According to Boltzmann equation in r2SCAN+rVV10, CsZnInTe3 (C2/c) (temperature: 300) has a r2SCAN BTE lattice thermal conductivity at 300 K, averaged over x, y and z of 0.36 W/(m K), a lattice thermal conductivity along the least conductive direction at 300 K (BTE, r2SCAN) of 0.26 W/(m K), a lattice thermal conductivity anisotropy ratio κ_max/κ_min at 300 K (BTE, r2SCAN) of 1.63, a mean fractional phonon linewidth ⟨Γ/ω⟩ at T = 300 K from vdW-corrected r²SCAN of 6.7 % and a wave-like tunneling fraction of the lattice thermal conductivity at 300 K from r2SCAN with van der Waals corrections of 45 %. At the HSE06 level, IrPS (P213, no. 198) (temperature: 300) shows a phonon thermal conductivity along c at 300 K from Boltzmann transport calculations with the HSE06 hybrid functional of 69.74 W/(m K). According to r2SCAN, hexagonal OsB2 has an electrical resistivity due to phonon scattering at 300 K in the direction of highest conductivity, calculated with r²SCAN of 28.70 μΩ·cm, a resistivity anisotropy ρ_max/ρ_min (r2SCAN) of 2.45, a Ziman resistivity ρ_e-ph at T = 77 K (r²SCAN) of 6.77 μΩ·cm, a temperature coefficient of resistivity (TCR) due to electron-phonon scattering at 300 K of 0.395 % per K, a Drude mean free time of electrons at 300 K from the r2SCAN functional of 7.1 fs and a r2SCAN plasma frequency of 3.81 eV. At the r2SCAN level, Sc2CO (R-3m, no. 166) shows a bulk modulus of 174 GPa.